First-principles data

At the PBE level, triclinic PdPt7GeSi7 (No. 1) shows a N(E) within ~0.4 eV of E_F of 0.259 states/eV per atom.